{"compound": "Fe5CoNi2", "space_group": "P1", "system": "close pair", "method": "HSE06", "remark": "doubtful: it includes the strain energy of another functional's geometry", "interaction energy of the pair (negative for attraction) [eV]": 0.401}